- CdGeSe₂ (P4/mmm, tetragonal): DFT-PBEsol N(E) within ~0.2 eV of EF 0.127 states/eV per atom, modulus of rigidity (Hill average) 35.46 GPa, aggregate Young's modulus Y (VRH) 90.85 GPa, elastic stiffness constant C11 116.9 GPa, elastic stiffness constant C12 63.95 GPa, elastic stiffness constant C13 28.67 GPa
- Fr₂ZnF₅ (P4/mmm, tetragonal), +2% uniaxial strain along [110], other dimensions held: r2SCAN+SOC (remark: doubtful: the average over energy may be far from the value at the Fermi level itself, and can even change the other way) N(E) within ~0.2 eV of EF 0.886 states/eV per atom
- IrAu3 (I4/mmm): WC N(E) within ~0.2 eV of EF 1.117 states/eV per atom, ⟨vF⟩ 2.614 10⁵ m/s
- BaVNiP₂ (I-4m2, tetragonal), +0.8% biaxial strain in the (110) plane: mTASK N(E) within ~0.2 eV of EF 0.314 states/eV per atom, spin polarisation of the electronic states near the Fermi level 11.42 %, largest local spin magnetic moment μ_spin 1.773 μB
- W₂Pt (I4/mcm, tetragonal): AM05 N(E) within ~0.2 eV of EF 0.650 states/eV per atom
- Ta2Mn3Be (R-3m): OFR2 N(E) within ~0.2 eV of EF 1.065 states/eV per atom
- TiRhCuGa (F-43m): DFT-r2SCAN N(E) within ~0.2 eV of EF 0.752 states/eV per atom, ⟨vF⟩ 3.051 10⁵ m/s
- Ni₃PdC (Pm-3m, cubic): rSCAN N(E) within ~0.2 eV of EF 1.176 states/eV per atom